{"compound": "SnZnSSe", "system": "sheet", "method": "DFT (PBE)", "remark": "doubtful: it relaxed to a cell whose proportions differ from the given one's by over 8%", "ionization energy [eV]": 5.31}
{"compound": "Ta2Ti2CN3", "space_group": "Cm", "method": "DFT-LDA", "density of states within about 0.2 eV of the Fermi level [states/eV per atom]": 0.489}
{"compound": "Y2ScAlO6", "space_group": "P-6m2", "system": "(0001) biaxial strain, ε = +0.5%", "method": "HSEsol", "theoretical band gap [eV]": 4.84}
{"compound": "HfZr3Nb2N6", "space_group": "P3m1", "system": "(0001) biaxial strain, ε = +0.5%", "method": "DFT (PBEsol)", "lattice constant a [Å]": 3.195, "lattice constant c [Å]": 15.40, "density [g/cm³]": 8.808, "mean distance to the nearest neighbour [Å]": 2.237, "shortest distance from Hf to its first shell of neighbours [Å]": 2.236, "longest distance from Hf to its first shell of neighbours [Å]": 2.237}